DFT results

When BaCu2InS4 (I222) is calculated with DFT-PBEsol (remark: without LO-TO splitting), the highest-frequency Γ mode without LO–TO splitting is 330 cm^-1.